DFT (r2SCAN) run on IO2F (space group Cc) finished: mass per unit volume = 4.33 g cm⁻³, decomposition energy (negative if stable) = 27 meV atom⁻¹, cohesive energy of the solid = 2.61 eV atom⁻¹
r²SCAN+rVV10 run on Sr2GeSe4 (space group Ama2) finished: mass per unit volume = 4.66 g cm⁻³, decomposition energy (negative if stable) = -12 meV atom⁻¹, cohesive energy of the solid = 4.19 eV atom⁻¹ [experiment: density = 4.66 g/cm³ (orthorhombic, calculated from lattice parameters)]
DFT (r2SCAN) run on LuCo3B2 (space group P6/mmm) finished: mass per unit volume = 9.90 g cm⁻³, decomposition energy (negative if stable) = 7 meV atom⁻¹, cohesive energy of the solid = 5.59 eV atom⁻¹, electronic density of states at the Fermi level N(E_F) = 0.35 per eV per atom
r²SCAN+rVV10 run on monoclinic digallium triselenide finished: mass per unit volume = 5.07 g cm⁻³, decomposition energy (negative if stable) = -24 meV atom⁻¹, cohesive energy of the solid = 3.51 eV atom⁻¹ [experiment: Ga2Se3 (phase not stated): cohesive energy = 3.37 eV per atom (heats of formation)]